Q: What does AM05 give for L11 PtCu (space group R-3m)?
A: The energy of formation is -0.16 eV per atom.

Q: What does LAK give for PbN3Cl (space group P2_1/m, #11) (remark: doubtful: it includes the strain energy of another functional's geometry)?
A: The energy of formation is -0.27 eV per atom.

Task: estimate the hybrid DFT (HSE06) result for ZnRh2NiC (space group P4/mmm, #123).
Answer: energy of formation -0.24 eV per atom

Task: estimate the rVV10 result for GeSb2S2Te2 (space group R3m).
Answer: energy of formation -0.23 eV per atom

Q: What does DFT (r2SCAN) give for LiVO3 (space group Cm)?
A: The energy of formation is -2.48 eV per atom.

Task: estimate the PET-OMAD-S (machine-learned potential) result for stannite Ag2CdSnSe4.
Answer: energy of formation -0.29 eV per atom
Experiment gives Ag2CdSnSe4 (orthorhombic, Cmc21) a formation enthalpy of -300.8 kJ/mol (298 K, EMF).

Task: estimate the DFT (PBEsol) result for Ag2HgSiSeTe3 (space group Cm, #8).
Answer: energy of formation -0.10 eV per atom

Task: estimate the hybrid DFT (HSE06) result for InGa2AlAs4 (space group I-42m, #121).
Answer: energy of formation -0.47 eV per atom

Task: estimate the hybrid DFT (HSE06) result for SrIrZn2 (space group R3m, #160) (remark: doubtful: it includes the strain energy of another functional's geometry).
Answer: energy of formation -0.30 eV per atom

Q: What does DFT (PBEsol) give for CaFe2Al3 (space group P4/mmm, #123) (remark: doubtful: it relaxed to a cell whose proportions differ from the given one's by over 8%)?
A: The energy of formation is -0.22 eV per atom.

Task: estimate the hybrid DFT (HSE06) result for La6Ge2SeS3 (space group C2, #5).
Answer: energy of formation -1.94 eV per atom

Q: What does DFT (r2SCAN) give for Cu2ZnPbS4 (space group I-42m, #121)?
A: The energy of formation is -0.49 eV per atom.